Simulation summary

PET-OMAD-S (machine-learned potential) run on Ge3SnSeTe3 (P4/mmm) finished: bulk modulus B = 51 GPa
PBEsol run on Zn₄Sb₂IBr (I4̄, #82) finished: bulk modulus B = 34 GPa
PET-OMAD-S (machine-learned potential) run on beta1-AlCu₃ (Fm3̄m, #225) finished: bulk modulus B = 133 GPa
PBEsol run on Fr2K2OCl2 (I4/mmm) finished: bulk modulus B = 14 GPa
PBEsol run on HfZr₃CN₃ (I4mm, #107) finished: bulk modulus B = 264 GPa
HSE06 run on ZnRhTi₂ (Fm3̄m, #225) finished: bulk modulus B = 165 GPa
PBEsol run on Al₂Cu₂SO₃ (Pm, #6) finished: bulk modulus B = 138 GPa
rVV10 run on Sn2SiS3Se3 (P3m1) finished: bulk modulus B = 36 GPa
PBEsol run on PbBaTe₂ (R3m, #160) finished: bulk modulus B = 36 GPa
HSE06 run on GaCuLaMg (F4̄3m, #216) finished: bulk modulus B = 59 GPa
HSE06 run on HfVW2 (F-43m) finished: bulk modulus B = 222 GPa
HSE06 run on La2PdIrGa4 (Amm2) finished: bulk modulus B = 86 GPa
PBEsol run on GaNb₃C₂ (P6₃/mmc, #194) finished: bulk modulus B = 221 GPa
PBEsol run on Al4SeS5 (P1) finished: bulk modulus B = 32 GPa
r2SCAN run on LaAl₂Ca (Fm3̄m, #225) finished: bulk modulus B = 46 GPa
PBEsol run on YNa₂CsCl₆ (R3, #146) finished: bulk modulus B = 15 GPa